First-principles data

Sn₃GeO₈ [Immm]
functional: MACE-MPA-0 (machine-learned potential)
mean atomic volume: 11.8 A^3/atom

Ag₆Ge₂O₇ [P2₁], -2% uniaxial strain along [001]
functional: PBEsol
E_strain: 0.408 meV atom⁻¹
axial stress under uniaxial loading (tensile positive): -0.523 GPa

KBiNb₂O₆ [I4̄2m]
functional: PBEsol
mean atomic volume: 12.8 A^3/atom

CuNiAl₁₂ [R3̄], -1.5% uniaxial strain along [11-20]
functional: r²SCAN
mean atomic volume: 14.9 A^3/atom

Mo₃Pt₁₂Al [P4/mmm]
functional: HISS
magnetic moment: 0.36 μB/atom

CaAuO2 [Cmmm], on the lattice of SrAuO2
functional: MS2
DOS near E_F (about ±0.2 eV): 0.066 states/eV per atom

Nb₆WPd [I4/mmm]
functional: HSE06
mean atomic volume: 17.2 A^3/atom

Ge₃SiC₂ [Cm], at 2.5 GPa
functional: r²SCAN
mean atomic volume: 14.5 A^3/atom